Task: estimate the PET-MAD-S 1.6 (machine-learned potential) result for Pb2Zn2Se2TeS in P3m1.
Answer: V/N 30.5 Å³ per atom

Q: What does DFT-r2SCAN give for PbSrNb2O6 in P4/mmm (under biaxial strain of +2.4% in the (001) plane, other dimensions fixed) (remark: doubtful)?
A: The elastic strain energy is 19.48 meV per atom.

Q: What does PET-MAD-S 1.6 (machine-learned potential) give for Cd3SSe2 in P-3m1?
A: The E_f is -0.68 eV/atom.

Q: What does GFN1-xTB (tight binding) give for In4AlP5 in R3m?
A: The K_0 is 68 GPa.